Computed values

| crystal | method | result |
|---|---|---|
| C/O/Be co-doped hBN (C on B sites (0,0), (1,0), (1,1) and N sites (0,-1), (0,0), (1,1), O on N site (2,1), Be on B site (1,-1)) at a strain of (+1, 0)% | Our DFT code (PBE) | zero-phonon line (ZPL) 2.189 eV; HR parameter S 0.852; excited-to-ground-state difference in static dipole moment (Δμ) 3.35 D; energy of the triplet above the ground state 2.04 eV |
| OV⁰ in 3C-SiC at (+1, +1, −1)% strain | Our DFT code (r²SCAN) | zero-phonon line (ZPL) 1.340 eV; HR parameter S 1.82; radiative lifetime 25.6 ns |
| uncharged OV defect in a (+0.5, +0.5, 0)%-strained 3C-SiC crystal | VASP (PBE, k-mesh) | zero-phonon line (ZPL) 1.026 eV; HR parameter S 1.15; radiative lifetime 73.8 ns |
| complex of NV⁻ and a side-position Ge impurity in diamond at an applied strain of (+2, +2, +2)% | VASP (PBE, k-mesh) | zero-phonon line (ZPL) 1.587 eV; HR parameter S 3.28; Stark dipole moment along z 1.77 D |